Computed values

We ran HSE06 hybrid DFT on Cu1 Mn1 O8 Se2 (C2/m) and found that its size of the largest magnetic moment inside any manganese atomic sphere is 4.32 μB and its size of the largest magnetic moment inside any copper atomic sphere is 0.79 μB. We ran r2SCAN meta-GGA on B2 Ce1 Ni1 Ru2 (Cmmm) and found that its mean Bader charge on cerium atoms is 1.39 e, its mean Bader charge on nickel atoms is -0.12 e, its mean Bader charge on ruthenium atoms is -0.30 e and its mean Bader charge on boron atoms is -0.33 e. When Nb2 Rh9 Sc1 (P4/mmm) is calculated with r2SCAN meta-GGA, the EFG Vzz (Sc) is 0.47 ×10²¹ V/m², the electric field gradient asymmetry η at the scandium nucleus is 0.00, the absolute value of the nuclear quadrupole coupling constant of scandium is 2.50 MHz, the highest pure quadrupole resonance frequency of scandium is 0.535 MHz, the EFG Vzz (Nb) is -0.45 ×10²¹ V/m² and the electric field gradient asymmetry η at the niobium nucleus is 0.00. We ran r²SCAN+U on O12 V3 W2 (Pbcn) and found that its mean Bader charge on vanadium atoms is 2.25 e, its mean Bader charge on tungsten atoms is 3.09 e and its mean Bader charge on oxygen atoms is -1.08 e.